Calculated properties

Q: What does DFT (PBEsol) give for a (1 0 0) slab of Al3IrLa [I4mm] (slab thickness = 10.7 Å)?
A: The surface energy is 1.48 J/m2.

Task: estimate the DFT (PBEsol) result for the (100) surface of Mg3Rh2Zn4 [C2/m] (12.5 Å film).
Answer: surface energy 1.55 J/m2